We ran transition-state theory on rev-vdW-DF2//r²SCAN+rVV10 on the reaction [C12H28NSi]* + Hf(NMe2)4 → NMe2* + [C12H28NSi]Hf(NMe2)3* (Hf(NMe2)4 = tetrakis(dimethylamido)hafnium) at a full inhibitor layer of (dimethylamino)dimethyl(octyl)silane (bound by SiMe2(nOct)(NMe2) → SiC12H28N* + ½ H2; 1.3 per nm²) on clean (111) facet of Cu (supercell area 1.48 nm², p_gas = 10 Pa) (remark: not checked against measurements; an unconfirmed saddle; with estimated vibrations) and found that its decadic logarithm of the rate coefficient in s⁻¹ for reaction out of the adsorbed state at 250 °C is -9.1.

When the reaction CF₃CH₂I(g) + e⁻ → CH₂ICF₂⁻(g, weakly bound fragment complex) + F(g) (parent molecule: 1,1,1-trifluoro-2-iodoethane) is calculated with PBE0-D3(BJ)//ωB97X-D3(BJ) (remark: not checked against measurements), the thermodynamic threshold (T = 0 K) is 1.70 eV.

When bis(ethylcyclopentadienyl)ruthenium adsorbed on a full inhibitor layer of tris(dimethylamino)(methyl)silane (bound by SiMe(NMe2)3 + H* → SiC5H15N2* + C2H7N; 1.4 per nm²), less one molecule per cell, on amorphous SiO₂ with 4.1 OH/nm² (1.45 nm² surface unit cell) is calculated with rev-vdW-DF2//r²SCAN+rVV10 (remark: not checked against measurements; one patch of a glass that a learned potential made; the slab has a lower form), the adsorption energy for molecular (undissociated) adsorption, negative if favourable is -1.07 eV.

We ran r2SCAN meta-GGA on Si-substituted SnO₂ (P42/mnm, Sn-site dopant fraction x = 4.17%, N_Si = 1.1×10²¹ cm⁻³) (periodic arrangement of neutral dopant atoms, cell size and shape as in the undoped r2SCAN bulk) (remark: not checked against measurements) and found that its ⟨Δa/a⟩ expected on full cell relaxation is -0.525 %, its strain along the c axis if the cell were allowed to relax is -0.670 %, its relative change in lattice parameter perpendicular to c at zero stress is -0.453 %, its ratio of linear lattice strain to dopant concentration, ε/N is -4.57 Å^3 and its theoretical lattice-strain contribution to the doping-induced band gap change is 0.189 eV.

When an O atom (bonded to 1 Ga and 3 Zn; to 1 Ga and 2 Zn without the defect; 3.73 Å from the defect) at an O vacancy holding two H (charge 0; as two H on metals; the missing O was bonded to 1 In, 1 Ga and 2 Zn; nearest metals Ga at 1.9 Å, Zn at 2.1 Å, Zn at 3.1 Å, In at 3.3 Å and In at 3.4 Å) in amorphous InGaZnO₄ quenched at 270 K/ps is calculated with r2SCAN meta-GGA (remark: such values missed their lab check; a learned potential made the glass; includes a lasting rearrangement of the glass), the ¹⁷O QCC (C_Q) is -3.82 MHz and the EFG tensor asymmetry is 0.45.

We ran ωB97X-D3(BJ) on gaseous RuOCl3⁺ (triplet, cation of: trichlorooxoruthenium) and found that its Ru–O distance is 1.614 Å, its centre-to-ligand Ru–Cl distance is 2.133 Å, its bond angle ∠(Cl–Ru–Cl) is 105 deg and its θ_Cl-Ru-O is 114 deg.

When purple plague (AuAl₂) is calculated with r2SCAN meta-GGA, the unit cell dimension a is 6.012 Å. In the lab, it shows a = 6 Å (face-centred cubic).

When tetragonal (P42/nmc) Hf0.5Zr0.5O2 with Ge on 6.25% of the cation sites (clamped to the polar phase's (111) plane at +1% biaxial strain, in its own lowest orientation, one quasi-random Hf15Zr15Ge2O64 cell) is calculated with r²SCAN+rVV10 (remark: not checked against measurements; the tetragonal cell is distorted, and is tetragonal only on average), the min(apc, bpc, cpc) is 5.045 Å, the middle pseudocubic lattice parameter is 5.094 Å and the longest pseudocubic lattice parameter is 5.217 Å.

We ran r²SCAN-D4//ωB97X-D3(BJ) on the gas-phase dissociative electron attachment e⁻ + NbF4(NHMe) → NbF3(NHMe)⁻ + F (remark: not checked against measurements) and found that its thermodynamic threshold (T = 0 K) is 4.82 eV.

When a W atom (in F5H5HfN3W; bonded to N and 5 F) of the adsorbed product of the step Hf-N-H* + WF6 → Hf-N-WF5* + HF (earlier: HfCl4 binds at N-H and loses Cl as HCl, then NH3 replaces the grafted group's Cl with NH2, releasing HCl (three times)) on (0001) surface of β-Si₃N₄ with NH₂ and NH coverages of 6.0 and 6.0 nm⁻² (adsorbed at an areal density of 0.67/nm²) is calculated with r²SCAN+rVV10 (remark: the product may have lower forms), the W–N bond length is 1.75 Å, the minimum W–F bond length is 1.87 Å, the longest W-F bond distance is 2.05 Å and the height along the surface normal, measured from the adsorbate-free slab's topmost heavy atom is 2.6 Å.

When polar orthorhombic (Pca21) Hf0.5Zr0.5O2 with Gd on 3.12% of the cation sites and Ta on 3.12% of the cation sites (stress-free, one quasi-random Hf15Zr15GdTaO64 cell, single domain, axis 1 the long one and 3 along the polarization as counted from fluorite) is calculated with DFT-LDA (remark: not checked against measurements), the elastic constant C44 is 90 GPa, the elastic constant C55 is 96 GPa and the elastic constant C66 is 135 GPa.

We ran rev-vdW-DF2 on Nb_Hf point defect in suspended monolayer 1T-HfS₂ (remark: a lower bound, as the guest's own compounds aren't counted; not checked against measurements) and found that its E_f (q = 0, Hf-rich, μ_Nb = μ(bcc Nb)) is 2.29 eV and its E_f (q = 0, S-rich, μ_Nb = μ(bcc Nb)) is -2.43 eV.

When the fluorine interstitial (Fᵢ) in wurtzite gallium nitride is calculated with r²SCAN with HSE06 band edges (remark: a lower state may be missing), the upper limit of the stable charge-state range is 1 e and the lowest charge state that is stable is -1 e.

When the dissociation step *CHCHCHC → *CHCHC + *CH on O/Ru(0001) with 11.8 O atoms per nm² already on the surface (1.02 nm² surface supercell) is calculated with harmonic transition-state theory on r²SCAN+rVV10//rev-vdW-DF2 (remark: the same calculation in rev-vdW-DF2 missed its lab check on clean surfaces' barriers; the layer rearranges into a higher form than its reference, and a lower one may exist), the lg(k_rev/s⁻¹) at 300 °C, site-normalised, unit coverages is 5.2.

We ran rev-vdW-DF2 on the reaction CH3O* → HCHO* + H* on Mo(110) and found that its breaking C-H bond distance at the TS is 1.55 Å, its imaginary frequency of the transition state (magnitude, rigid slab) is 994 cm^-1, its total net Bader charge of the adsorbed species in the TS geometry is -0.83 e and its zero-point vibrational energy correction to the forward reaction barrier is -0.18 eV.

We ran r²SCAN+rVV10 on the reaction Si-O + HCl → Si-Cl + H-O of one molecule with one Si-O bond in p-OSG (SiCOH) with 2 CH3 per 3 Si (cell composition Si₂₇C₁₈O₄₅H₅₄) (at one 1.63 Å bond picked for a low product, with the attacked Si bonded to 3 O and 1 C, and the leaving O to 2 Si at an angle of 151° to the bond, before the molecule comes) (remark: the glass is a bond-switching model) and found that its q_Bader(attacked Si) is 3.16 e and its Bader charge on the leaving O atom is -1.65 e.

When an O atom (bonded to 2 In and 1 Ga; 3.62 Å from the defect) at interstitial H (charge -1; as a hydroxyl; nearest metals In at 2.4 Å, Ga at 2.5 Å, In at 2.5 Å, In at 2.7 Å and Ga at 3.0 Å) in amorphous In-Ga-O with In:Ga = 1:1 is calculated with r2SCAN meta-GGA (remark: not checked against measurements; a learned potential made the glass; metals trap two of the electrons, and in HSE06 such forms are almost never as stable as charge +1; includes a lasting rearrangement of the glass; without the cell's charged background, about 0.2 eV higher per unit of positive charge; with the core hole its sign may differ), the O 1s binding energy shift without final-state effects, relative to the O average in the defect-free film is -0.13 eV and the ΔEB(O 1s, initial state) with respect to the same site in the defect-free cell is 0.01 eV.

We ran BEEF-vdW on rescaled rev-vdW-DF2 geometries on atomic oxygen occupying a subsurface interstice of cobalt/silicon-terminated CoSi(100) (1.3 O/nm², most stable site at a depth of 2.15–4.3 Å) (remark: the same calculation in rev-vdW-DF2 missed its lab check on pure metals; the clean slab may be magnetic) and found that its absorption energy (O referenced to gas-phase H₂O − H₂, negative = exothermic) is 3.22 eV.

We ran r2SCAN meta-GGA on hafnium replacing magnesium (HfMg) in rocksalt magnesium oxide (defect charge of +2) and found that its Hf–O distance to the 6 nearest O neighbors is 2.07 Å and its force constant k of the Hf–O stretch (6 nearest O atoms) is 7.4 eV/Å².

When polar o-ZrO₂ with 6.25% of the cations replaced by Sc and 1.56% of the O sites left vacant as compensation ((111)-oriented film, ε = +2% (biaxial), one Zr₃₀Sc₂O₆₃ special quasirandom structure, monodomain, x1 along the long cell axis, x3 along P referenced to fluorite) is calculated with r²SCAN+rVV10, the frozen-ion piezoelectric constant e33 is 0.59 C m⁻², the e33 (internal-strain contribution) is -1.92 C m⁻² and the clamped-ion elastic modulus C33 is 409 GPa.

We ran r²SCAN+rVV10//rev-vdW-DF2 on a Cp adlayer on silicon-terminated CoSi₂(111) (1.49 nm² surface supercell) (remark: not checked against measurements; a forced packing, past saturation) and found that its integral formation energy per adsorbate at 6.1 nm⁻², CH₄(g)/H₂(g) references is 7.08 eV.

When the reaction Hf* + 4 F* + 2 CO(g) → Hf vacancy + HfF4(CO)2(g) at a top Hf atom (originally bonded to 6 F) on amorphous HfF₄ (surface unit cell of 1.39 nm²) is calculated with rev-vdW-DF2//r²SCAN+rVV10 (remark: not checked against measurements; one site of one small amorphous model), the overall reaction energy, normalized per atom removed is 1.73 eV.

When an In atom (bonded to 5 O; 2.89 Å from the defect) at interstitial H (charge -1; as a hydroxyl; nearest metals In at 2.4 Å, In at 2.5 Å, In at 2.8 Å, In at 2.9 Å and In at 2.9 Å) in amorphous 4:1:1 indium-gallium-zinc oxide is calculated with HSE06 on r²SCAN geometries (remark: such values missed their lab check, which had only other elements; a learned potential made the glass; it may ionize in a larger cell; metals trap two of the electrons, and in HSE06 such forms are almost never as stable as charge +1; includes a lasting rearrangement of the glass; the sign means little, as η is near 1), the ¹¹⁵In NQCC (C_Q) is -321 MHz.

When the (11-20) surface of TaSi2 (space group P6422) (outer planes as cut: Si2/Ta2Si2/TaSi2/Si2 at depths of 0.0/0.1/1.3/2.4 Å) is calculated with RPBE//rev-vdW-DF2 (remark: not checked against measurements), the surface energy σ is 1.87 J/m².